Calculated properties

crystal  space group  system  functional  result
CuHgGaTe₃  Cm, no. 8  -  r2SCAN meta-GGA  magnetic moment per atom 0.00 μB/atom
KNa₂Pb₃Mg₃In₃Se₁₂  P2/m, no. 10  (101̄)-oriented surface  r2SCAN meta-GGA  surface energy σ 0.31 J/m2
Be2TeSe  P-4m2  (100) surface  r2SCAN meta-GGA  surface energy σ 0.45 J/m2
Lu₂O₂Te  P3̄m1, no. 164  -  HSE06 hybrid DFT  computed band gap 1.05 eV